When an indium-on-germanium substitution (3-fold site) in Ca$_{3}$Pt$_{2}$Rh$_{2}$Ge$_{4}$ [No. 12] (1 in 12) is calculated with r2SCAN+SOC, the DOS within ~0.4 eV of E$_{F}$ is 0.387 states/eV per atom.
When In substituting for Pd in BaPdRhGe2 [I-4m2] (1 in 5) is calculated with r²SCAN, the DOS within ~0.4 eV of E$_{F}$ is 0.579 states/eV per atom.
When a hafnium-on-calcium substitution in Ca$_{2}$LaAl$_{9}$ [No. 166] (1 in 8) is calculated with optPBE-vdW, the DOS within ~0.4 eV of E$_{F}$ is 0.455 states/eV per atom.
We ran rMS-RPBEl on SrIrIn$_{4}$ [No. 51] and found that its DOS within ~0.4 eV of E$_{F}$ is 0.293 states/eV per atom.